| Compound | Symmetry | Case | Functional | Result |
|---|---|---|---|---|
| V2Se | P4/nmm | using the V2Te cell parameters | vdW-DF3-opt1 | lowest optical phonon at the zone centre (negative if imaginary) 23.81 cm⁻¹ |
| WPtRu | P4/nmm | - | r2SCAN | lowest optical phonon at the zone centre (negative if imaginary) 49.19 cm⁻¹ |
| SrPb2O2I2 | C2/m | - | vdW-DF-cx | lowest optical phonon at the zone centre (negative if imaginary) 41.52 cm⁻¹ |
| HfRh2Cu | P4/mmm | - | optPBE-vdW | lowest optical phonon at the zone centre (negative if imaginary) 114.8 cm⁻¹ |
| In2SnS | I-42d | - | PET-OMat-S (machine-learned potential) | lowest optical phonon at the zone centre (negative if imaginary) 32.42 cm⁻¹ |
| Hf3Ru2Fe | P4/mmm | - | PBEsol | lowest optical phonon at the zone centre (negative if imaginary) 69.32 cm⁻¹ |
| GaTaO4 | Cmmm | - | PBEsol | lowest optical phonon at the zone centre (negative if imaginary) 91.17 cm⁻¹; mean electronic relative permittivity 5.150; long-wavelength refractive index (mean over directions) 2.269 |
| BeIn2SnAs2P2 | C2 | at 2 GPa | r2SCAN | lowest optical phonon at the zone centre (negative if imaginary) 72.41 cm⁻¹ |
| ordered MgHf0.5Zr0.5Au2 | P4/mmm | - | PBEsol | lowest optical phonon at the zone centre (negative if imaginary) 33.26 cm⁻¹; resistivity from phonons at 300 K (in the basal plane) 24.89 μΩ cm; resistivity from phonons at 300 K (along c) 24.81 μΩ cm; electron-phonon coupling constant λ 0.601; electrons' mean free path at 300 K 5.128 nm |
| MgTiTeO6 | P312 | - | SevenNet-l3i5 (machine-learned potential) | lowest optical phonon at the zone centre (negative if imaginary) 64.43 cm⁻¹ |
| PH4Br | P4/nmm | - | r2SCAN+D3(BJ) | lowest optical phonon at the zone centre (negative if imaginary) 62.58 cm⁻¹ |
| Rh2ZnSi | P4/mmm | - | MACE-MPA-0 (machine-learned potential) | lowest optical phonon at the zone centre (negative if imaginary) 97.80 cm⁻¹ |